{"compound": "Pd", "space_group": "Fm-3m", "system": "interstitial Cl, under 1 bar each of HCl and H2, if no compound forms", "method": "PBEsol on rescaled r2SCAN geometries", "remark": "not checked against measurements; run without spin, though r2SCAN would give the crystal moments", "log10 of the solubility in Cl atoms per host atom (100 °C)": -63.0, "log10 of the solubility in Cl atoms per host atom (400 °C)": -37.3, "log10 of the solubility in Cl atoms per host atom (800 °C)": -25.3}
{"compound": "ditantalum nitride (Ta2N)", "space_group": "P-31m", "system": "Cl_i, Cl on the N site with the host atom pushed off it, p(Cl2) = 1 bar, assuming no compound formation", "method": "PBEsol on rescaled r2SCAN geometries", "remark": "not checked against measurements; the lowest interstitial has a host atom off its site, which may take a high barrier to reach", "log10 of the solubility in Cl atoms per host atom (100 °C)": -72.2, "log10 of the solubility in Cl atoms per host atom (400 °C)": -42.4, "log10 of the solubility in Cl atoms per host atom (800 °C)": -28.5}
{"compound": "ScAl", "space_group": "Pm-3m", "system": "Cl_i, p(Cl2) = 1 bar, compound formation neglected", "method": "RPBE on rescaled r2SCAN geometries", "remark": "not checked against measurements", "log10 of the solubility in Cl atoms per host atom (100 °C)": -22.2, "log10 of the solubility in Cl atoms per host atom (400 °C)": -14.3, "log10 of the solubility in Cl atoms per host atom (800 °C)": -10.6}
{"compound": "TaN", "space_group": "P-62m", "system": "interstitial Cl, Cl takes a site of N and pushes that atom out, under 1 bar of Cl2, if no compound forms", "method": "r2SCAN+rVV10 on rescaled r2SCAN geometries", "remark": "not checked against measurements; the small cell strains the interstitial, raising its energy", "log10 of the solubility in Cl atoms per host atom (100 °C)": -93.1, "log10 of the solubility in Cl atoms per host atom (400 °C)": -53.8, "log10 of the solubility in Cl atoms per host atom (800 °C)": -35.5}
{"compound": "IrAl", "space_group": "Pm-3m", "system": "Cl_i, p(Cl2) = 1 bar, compound formation neglected", "method": "PBEsol on rescaled r2SCAN geometries", "remark": "not checked against measurements; the real crystal is probably full of vacancies, unlike this ideal one; the small cell strains the interstitial, raising its energy", "log10 of the solubility in Cl atoms per host atom (100 °C)": -110.2, "log10 of the solubility in Cl atoms per host atom (400 °C)": -63.0, "log10 of the solubility in Cl atoms per host atom (800 °C)": -41.1}
{"compound": "ruthenium (Ru)", "space_group": "P63/mmc", "system": "vacancy-trapped chlorine, equilibrium vacancies, 1 bar HCl + 1 bar H2, compound formation excluded", "method": "PBEsol on rescaled r2SCAN geometries", "remark": "not checked against measurements", "log10 of the solubility in Cl atoms per host atom (100 °C)": -63.6, "log10 of the solubility in Cl atoms per host atom (400 °C)": -37.3, "log10 of the solubility in Cl atoms per host atom (800 °C)": -25.0}
{"compound": "NiAl", "space_group": "Pm-3m", "system": "interstitial Cl, under 1 bar of Cl2, if no compound forms", "method": "r²SCAN", "remark": "not checked against measurements; the small cell strains the interstitial, raising its energy", "log10 of the solubility in Cl atoms per host atom (100 °C)": -82.4, "log10 of the solubility in Cl atoms per host atom (400 °C)": -47.5, "log10 of the solubility in Cl atoms per host atom (800 °C)": -31.3}
{"compound": "ruthenium aluminide (RuAl)", "space_group": "Pm-3m", "system": "Cl_i, p(Cl2) = 1 bar, compound formation neglected", "method": "RPBE on rescaled r2SCAN geometries", "remark": "not checked against measurements", "log10 of the solubility in Cl atoms per host atom (100 °C)": -72.2, "log10 of the solubility in Cl atoms per host atom (400 °C)": -42.2, "log10 of the solubility in Cl atoms per host atom (800 °C)": -28.2}
{"compound": "molybdenum (Mo)", "space_group": "Im-3m", "system": "vacancy-trapped chlorine, equilibrium vacancies, 1 bar Cl2, compound formation excluded", "method": "r2SCAN+rVV10 on rescaled r2SCAN geometries", "remark": "not checked against measurements", "log10 of the solubility in Cl atoms per host atom (100 °C)": -44.7, "log10 of the solubility in Cl atoms per host atom (400 °C)": -26.3, "log10 of the solubility in Cl atoms per host atom (800 °C)": -17.8}
{"compound": "platinum dialuminide (PtAl2)", "space_group": "Fm-3m", "system": "Cl_i, p(HCl) = p(H2) = 1 bar, assuming no compound formation", "method": "PBEsol on rescaled r2SCAN geometries", "remark": "not checked against measurements; a lower, broken-up form of the interstitial isn't counted", "log10 of the solubility in Cl atoms per host atom (100 °C)": -43.9, "log10 of the solubility in Cl atoms per host atom (400 °C)": -25.7, "log10 of the solubility in Cl atoms per host atom (800 °C)": -17.1}
{"compound": "OsAl", "space_group": "Pm-3m", "system": "Cl_i, p(HCl) = p(H2) = 1 bar, assuming no compound formation", "method": "PBEsol on rescaled r2SCAN geometries", "remark": "not checked against measurements", "log10 of the solubility in Cl atoms per host atom (100 °C)": -94.4, "log10 of the solubility in Cl atoms per host atom (400 °C)": -54.7, "log10 of the solubility in Cl atoms per host atom (800 °C)": -36.2}
{"compound": "Pt", "space_group": "Fm-3m", "system": "Cl trapped at a vacancy, vacancies in equilibrium, under 1 bar of Cl2, if no compound forms", "method": "r2SCAN+rVV10 on rescaled r2SCAN geometries", "remark": "not checked against measurements; run without spin, though r2SCAN would give the crystal moments", "log10 of the solubility in Cl atoms per host atom (100 °C)": -37.6, "log10 of the solubility in Cl atoms per host atom (400 °C)": -22.3, "log10 of the solubility in Cl atoms per host atom (800 °C)": -15.2}
{"compound": "copper (Cu)", "space_group": "Fm-3m", "system": "Cl_i, p(HCl) = p(H2) = 1 bar, assuming no compound formation", "method": "RPBE on rescaled r2SCAN geometries", "remark": "not checked against measurements; the small cell strains the interstitial, raising its energy", "log10 of the solubility in Cl atoms per host atom (100 °C)": -70.8, "log10 of the solubility in Cl atoms per host atom (400 °C)": -41.5, "log10 of the solubility in Cl atoms per host atom (800 °C)": -27.8}
{"compound": "Mo3Al", "space_group": "Pm-3n", "system": "interstitial Cl, under 1 bar of Cl2, if no compound forms", "method": "r2SCAN+rVV10 on rescaled r2SCAN geometries", "remark": "not checked against measurements", "log10 of the solubility in Cl atoms per host atom (100 °C)": -90.4, "log10 of the solubility in Cl atoms per host atom (400 °C)": -52.3, "log10 of the solubility in Cl atoms per host atom (800 °C)": -34.6}
{"compound": "tungsten (W)", "space_group": "Im-3m", "system": "vacancy-trapped chlorine, equilibrium vacancies, 1 bar Cl2, compound formation excluded", "method": "PBEsol on rescaled r2SCAN geometries", "remark": "not checked against measurements", "log10 of the solubility in Cl atoms per host atom (100 °C)": -55.6, "log10 of the solubility in Cl atoms per host atom (400 °C)": -32.4, "log10 of the solubility in Cl atoms per host atom (800 °C)": -21.5}
{"compound": "titanium trialuminide (TiAl3)", "space_group": "I4/mmm", "system": "Cl_i, p(Cl2) = 1 bar, compound formation neglected", "method": "RPBE on rescaled r2SCAN geometries", "remark": "not checked against measurements", "log10 of the solubility in Cl atoms per host atom (100 °C)": -56.5, "log10 of the solubility in Cl atoms per host atom (400 °C)": -33.5, "log10 of the solubility in Cl atoms per host atom (800 °C)": -22.8}
{"compound": "RhAl", "space_group": "Pm-3m", "system": "interstitial Cl, under 1 bar of Cl2, if no compound forms", "method": "PBEsol on rescaled r2SCAN geometries", "remark": "not checked against measurements; the small cell strains the interstitial, raising its energy", "log10 of the solubility in Cl atoms per host atom (100 °C)": -95.0, "log10 of the solubility in Cl atoms per host atom (400 °C)": -54.5, "log10 of the solubility in Cl atoms per host atom (800 °C)": -35.7}